DFT results

Calculations on polar orthorhombic (Pca21) Hf0.5Zr0.5O2 with Ga on 6.25% of the cation sites and compensating vacancies on 1.56% of the O sites ((111) film at 0% biaxial strain, one quasi-random Hf15Zr15Ga2O63 cell, uniform polarization reversal with the polar and spacer layers swapping roles) with LDA (remark: the same calculation in r2SCAN+rVV10 missed its lab check; real films switch at far lower fields) yield an intrinsic coercive field from the path's steepest slope (forward) of 7.4 MV/cm and an intrinsic coercive field from the path's steepest slope (backward) of 6.5 MV/cm.
With r2SCAN+rVV10, we obtain for the etch step (*Ge)(*GeH)(*Si)SiF + HF(g) + H2O(g) → (*Ge)(*Si)SiF2 + *GeH2 + H2O(g) (HF breaking the Si-Ge dimer bond, with H2O as the proton's relay) on H-terminated Si0.5Ge0.5(100)-(2×1) surface with one H per dimer atom (reactant-state bonds at one Si centre: r(Si–F) = 1.61 Å, r(Si–Si) = 2.36 Å, r(Si–Ge) = 2.39/2.45 Å, cell area = 1.22 nm²) (remark: one random arrangement of the alloy) a zero-point correction to the co-adsorption energy of both molecules before reaction of 0.17 eV and a zero-point correction to the reaction energy (from the separated reactants to the separated products) of 0.03 eV.
With ωB97M-V//ωB97X-D3(BJ), we obtain for the gas-phase ion-pair formation e⁻ + MoO2H → Mo(O)H⁺ + O⁻ + e⁻ (remark: not checked against measurements) a thermochemical threshold energy at 0 K of 12.68 eV.
Calculations on amorphous indium zinc oxide (1:5 In:Zn) with one O replaced by F (4-fold O site, pre-defect distances 2.00/2.11 Å to Zn and 2.15/2.21 Å to In) with HISS (remark: a learned potential made the glass; not checked against measurements; one site in one model) yield a reaction energy of filling the O vacancy (negative if favourable) (from ½F2, charge 0 when empty and +1 when filled, Fermi level at the conduction band minimum) of -4.64 eV and a reaction energy of filling the O vacancy (negative if favourable) (from ½F2, charge +2 when empty and +1 when filled, Fermi level at the conduction band minimum) of -4.99 eV.
Calculations on 12.5% Si-substituted polar orthorhombic ZrO2 (Pca21) with layer-by-layer dopant filling of adjacent cation planes normal to a (fully relaxed Zr28Si4O64 supercell) with r2SCAN+rVV10 (remark: not checked against measurements) yield a lattice constant a of 5.205 Å, a lattice constant b of 5.016 Å and a lattice constant c of 5.059 Å.
With r2SCAN with spin–orbit coupling, we obtain for ScAg4 (I4/m) (r2SCAN structure) a product ρλ of resistivity and mean free path (constant mean free path, along a) of 16.7 ×10⁻¹⁶ Ω m², a product ρλ of resistivity and mean free path (constant mean free path, along c) of 15.5 ×10⁻¹⁶ Ω m² and a product ρλ of resistivity and mean free path (constant mean free path, from the conductivity's mean over directions) of 16.3 ×10⁻¹⁶ Ω m².
With rev-vdW-DF2, we obtain for MoOCl4 adsorbed on the bare (111) facet of Ir (coverage 0.98 per nm², reacted: split into MoOCl3 (on Ir) and Cl (on Ir), 1 Mo-Cl bond opened) (remark: the same calculation in r2SCAN+rVV10 missed its lab check; other products may be lower) a reactive adsorption energy from the gas (negative if exothermic) of -3.21 eV.
With r2SCAN+rVV10, we obtain for the etch step (*N)2GeF2 + H2O(g) → (*N)GeF2(OH) + *NH (H2O breaking the Ge-N back bond; once the site has reacted with 1 HF; Ge in place of the reacting Si atom; the site also has a dative bond to *NH2) on β-phase Si3N4 (0001) surface functionalized with NH2 at 6.0 groups/nm² and NH at 6.0 groups/nm² (lateral cell size: 1.50 nm²) a zero-point correction to the activation barrier (from the adsorbed state) of -0.08 eV, a zero-point correction to the transition-state energy (relative to the separated reactants) of 0.03 eV, a zero-point correction to the adsorption energy before reaction of 0.1 eV and a zero-point correction to the reaction energy (from the separated reactants to the product) of 0.11 eV.
With rev-vdW-DF2 on r2SCAN+rVV10 geometries, we obtain for the reaction Si-CH3 + H2O → Si-OH + CH4 of one molecule with one Si-CH3 bond in amorphous SiC:H with a hydrogen content of 42 at.% (simulation cell Si40C44H60) (at one 1.89 Å bond picked for a low product, with the attacked Si bonded to 3 C and 1 Si, and the leaving C to 3 H and 1 Si at angles of 107°, 107° and 119° to the bond) (remark: the same calculation in r2SCAN+rVV10 missed its lab check on reaction energies; the glass is a bond-switching model) a reaction energy (from the free gas and the empty glass, with the by-product removed to the gas, negative if favourable) of -1.26 eV.
Calculations on the band of the Ge-O stretch of O bonded to Ge and Hf (mixed with the Hf-O stretch of O bonded to Ge and Hf; motion of the slab's own bonds; the lower in wavenumber of 2 such; one mode per cell) at the reacting site after the step O-H* + Hf(NMe2)4 → O-Hf(NMe2)3* + HNMe2 on (2×1)-reconstructed Ge(100) surface with each dimer capped by one OH and one H and all OH on the same side of the row (slab model with a cell area of 1.3 nm²) with rev-vdW-DF2 (remark: the product may have lower forms) yield a harmonic wavenumber of 311 cm-1.
Calculations on the gas-phase dissociation Nb(NtBu)(OH) → Nb(OH) + NtBu with r2SCAN-D4//ωB97X-D3(BJ) (remark: not checked against measurements; a ground state's spin is unsure) yield a bond dissociation energy at 0 K of 5.17 eV.
With r2SCAN, we obtain for an O atom (bonded to 1 In, 1 Ga and 2 Zn; 2.74 Å from the defect) at interstitial H (charge +1; as a hydroxyl; nearest metals In at 2.4 Å, In at 2.6 Å, Zn at 2.8 Å, Zn at 2.8 Å and Ga at 2.8 Å) in non-crystalline InGaZnO4 formed by cooling at 270 kelvin per picosecond (remark: not checked against measurements; a learned potential made the glass; without the cell's charged background, about 0.2 eV higher per unit of positive charge; with the core hole its sign may differ) an initial-state O 1s binding-energy shift (relative to its element's mean in the defect-free film) of 0.35 eV and an initial-state O 1s binding-energy shift (relative to the same atom without the defect) of 0.08 eV.
With PW6B95-D3(BJ)//ωB97X-D3(BJ), we obtain for the reactant complex of the gas-phase oxidative addition Rh(C2H4)(acac) + SiH2Cl2 → Rh(SiH2Cl)(C2H4)(acac)Cl (singlet; acac: acetylacetonate) (remark: not checked against measurements) an enthalpy at 298 K relative to the separated reactants of -171.1 kJ/mol.
With transition-state theory on CCSD(T)//PBE0-D3(BJ), we obtain for the gas-phase reaction WO2Br2 + NH3 → WO2Br(NH2) + HBr (remark: not checked against measurements; the barrier from the reactants' complex may be much higher) a log10 of the rate per molecule in s⁻¹ under 100 Pa of the co-reactant (200 °C) of -5.2, a log10 of the rate per molecule in s⁻¹ under 100 Pa of the co-reactant (300 °C) of -3.8 and a log10 of the rate per molecule in s⁻¹ under 100 Pa of the co-reactant (400 °C) of -2.8.
With HSE06 on r2SCAN geometries, we obtain for F-doped In2O3 (Ia-3, 9.5×10²⁰ cm⁻³, 2.08% of O sites substituted) (neutral dopants in a periodic supercell, undoped r2SCAN lattice parameters, without SOC) (remark: not checked against measurements) a Fermi level above the conduction band edge (undoped host with as many electrons in jellium) of 1.230 eV.
Calculations on Ni on Si's site in 4H-SiC (P63mc) (on the hexagonal site of Si, net spin 3 μB at charge -1 and 2 μB at charge -2) with r2SCAN (remark: this method missed its lab check) yield a transition level above valence band (-1/-2) of 2.13 eV and a transition level below conduction band (-1/-2) of 0.47 eV.
With LAK on r2SCAN geometries, we obtain for an O atom (bonded to 3 In; 2.98 Å from the defect) at interstitial H (charge -1; as H on metal; nearest metals Zn at 1.8 Å, In at 1.8 Å, Zn at 3.0 Å, Ga at 3.0 Å and In at 3.0 Å) in amorphous phase of In-Ga-Zn-O with 2:1:2 cation stoichiometry (remark: such values missed their lab check; a learned potential made the glass; usually not the lowest form at this charge; includes a lasting rearrangement of the glass) a quadrupole coupling C_Q of ¹⁷O of 4.18 MHz.
With r2SCAN, we obtain for B incorporated on the Si sublattice in zircon-type HfSiO4 (charge state -1) (remark: such values missed their lab check) an initial-state O 1s binding-energy shift from the perfect crystal (mean over 4 atoms 1.5 Å from the defect's centre) of -0.83 eV, an initial-state O 1s binding-energy shift from the perfect crystal (mean over 4 atoms 3.3 Å from the defect's centre) of -0.32 eV, an initial-state O 1s binding-energy shift from the perfect crystal (one atom 3.5 Å from the defect's centre) of -0.25 eV and an initial-state O 1s binding-energy shift from the perfect crystal (mean over 2 atoms 5.0 Å from the defect's centre) of -0.42 eV.
Calculations on an interstitial Al atom in InSb-I (optimal growth conditions for doping, Al at -0.07 eV on a chemical-potential scale where the pure element is 0) with r2SCAN+rVV10 with HSE06 band edges (remark: an unsure finite-size correction; a lower state may be missing; not checked against measurements) yield a formation energy with Fermi level at valence band top (charge +1) of 1.43 eV and a formation energy with Fermi level in mid gap of 1.61 eV.
With HSE06, we obtain for an interstitial N atom in β-MoSi2 (remark: this charge state isn't settled) a distance from the N atom to its nearest neighbour, Si (charge -1) of 1.69 Å and a distance from the N atom to its nearest neighbour, Si (charge -3) of 1.71 Å.
Calculations on an interstitial Mo atom in baddeleyite-type HfO2 (N↑ − N↓ equivalent to 0 μB at q = 0 and 1 μB at q = -1, higher-lying local minimum at q = 0) with HISS yield a mass-weighted displacement ΔQ between the charge states (0/-1) of 6.01 amu^½ Å and a largest displacement of an atom between the charge states (0/-1) of 0.46 Å.
With HSE06 on r2SCAN geometries, we obtain for a Zn atom (with a share of the trapped electrons; neighbours O at 1.88, 2.01 and 2.14 Å; nearest metal Ga at 2.44 Å; 1.4 Å from the defect) at an O vacancy (charge 0; the missing O was bonded to 1 Ga and 3 Zn; nearest metals Zn at 1.4 Å, Ga at 1.6 Å, Zn at 2.0 Å, Zn at 2.0 Å and Ga at 3.1 Å) in amorphous phase of In-Ga-Zn-O with 1:3:2 cation stoichiometry (remark: such values missed their lab check; a learned potential made the glass) a quadrupole coupling C_Q of ⁶⁷Zn of 26.3 MHz and a field-gradient asymmetry η of 0.70.
With harmonic transition-state theory on rev-vdW-DF2, we obtain for the reaction CH3NCH* + O* → CH3NC* + OH* on the Ru(0001) surface (remark: this method missed its lab check on barriers) a log10 of the forward rate constant in s⁻¹ (200 °C, per site at unit coverages) of -4.4, a log10 of the forward rate constant in s⁻¹ (300 °C, per site at unit coverages) of -1.1, a log10 of the forward rate constant in s⁻¹ (400 °C, per site at unit coverages) of 1.2 and a log10 of the backward rate constant in s⁻¹ (300 °C, per site at unit coverages) of 4.4.
Calculations on the etch reaction CuCl2(s) + PMe3(g) → CuCl2(PMe3)(g) of bulk solid phase of CuCl2 (C2/m) with rev-vdW-DF2//r2SCAN+rVV10 (remark: only r2SCAN+rVV10 has a lab check's verdict) yield an overall reaction energy per atom removed of -0.12 eV.